DFT results

r²SCAN predicts that MnZr2Si2 [#12] has an elastic constant C11 of 226 GPa, an elastic constant C12 of 89.6 GPa, an elastic constant C13 of 72.6 GPa, an elastic constant C22 of 219 GPa, an elastic constant C23 of 82.2 GPa and an elastic constant C33 of 282 GPa.

r²SCAN gives ZrCaO3 [#55] an elastic constant C44 of 76.6 GPa, an elastic constant C55 of 83.9 GPa and an elastic constant C66 of 92.4 GPa.

r²SCAN gives Sc4CNSe2 [#10] an elastic constant C44 of 94.5 GPa, an elastic constant C55 of 93.8 GPa, an elastic constant C66 of 87.1 GPa, an elastic constant C15 of -8.1 GPa, an elastic constant C25 of 7.8 GPa and an elastic constant C35 of 0.2 GPa.

r²SCAN gives Ir6Hf2B [#225] an elastic constant C11 of 496 GPa, an elastic constant C12 of 201 GPa and an elastic constant C44 of 172 GPa.

r²SCAN gives PdNi3TiZr2As4 [#6] an elastic constant C11 of 194 GPa, an elastic constant C12 of 104 GPa, an elastic constant C13 of 98.5 GPa, an elastic constant C22 of 216 GPa, an elastic constant C23 of 106 GPa and an elastic constant C33 of 245 GPa.

r2SCAN+U gives NiCo3P4O16 [#6] an elastic constant C11 of 140 GPa, an elastic constant C12 of 6.3 GPa, an elastic constant C13 of 63.7 GPa, an elastic constant C22 of 144 GPa, an elastic constant C23 of 3.4 GPa and an elastic constant C33 of 172 GPa.

r²SCAN predicts that MgMn3Rh4 [Pmmm] has an elastic constant C11 of 253 GPa, an elastic constant C12 of 130 GPa, an elastic constant C13 of 122 GPa, an elastic constant C22 of 281 GPa, an elastic constant C23 of 79.4 GPa and an elastic constant C33 of 276 GPa.

r²SCAN gives Cu2La2O5 [#55] an elastic constant C44 of 46.3 GPa, an elastic constant C55 of 76.8 GPa and an elastic constant C66 of 82.0 GPa.

r2SCAN+rVV10 gives CoK2S2 [#72] an elastic constant C44 of 6.2 GPa, an elastic constant C55 of 15.7 GPa and an elastic constant C66 of 10.4 GPa.

r²SCAN gives CuScSe2 [C2/m] an elastic constant C46 of -9.1 GPa.

r²SCAN gives Ru6NbZr5 [#71] an elastic constant C44 of 70.0 GPa, an elastic constant C55 of 113 GPa and an elastic constant C66 of 69.2 GPa.

r²SCAN predicts that Ge7Si25 [#1] has an elastic constant C44 of 60.4 GPa, an elastic constant C55 of 69.8 GPa, an elastic constant C66 of 60.4 GPa, an elastic constant C14 of 0.0 GPa, an elastic constant C15 of 0.1 GPa and an elastic constant C16 of -13.4 GPa.

r²SCAN gives Zn3Rh4Si [#166] an elastic constant C11 of 338 GPa, an elastic constant C12 of 159 GPa, an elastic constant C13 of 137 GPa, an elastic constant C33 of 371 GPa, an elastic constant C44 of 87.1 GPa and an elastic constant C14 of -11.0 GPa.

r²SCAN gives beta-SbO2 [#15] an elastic constant C11 of 271 GPa, an elastic constant C12 of 54.5 GPa, an elastic constant C13 of 53.6 GPa, an elastic constant C22 of 195 GPa, an elastic constant C23 of 67.2 GPa and an elastic constant C33 of 180 GPa.

r2SCAN+U predicts that Mo6Zn7O24 [#2] has an elastic constant C24 of 5.8 GPa, an elastic constant C25 of -1.3 GPa, an elastic constant C26 of 4.1 GPa, an elastic constant C34 of 8.9 GPa, an elastic constant C35 of -3.7 GPa and an elastic constant C36 of 9.4 GPa.

r²SCAN predicts that Mo5V6Sb [#71] has an elastic constant C44 of 73.5 GPa, an elastic constant C55 of 106 GPa and an elastic constant C66 of 62.0 GPa.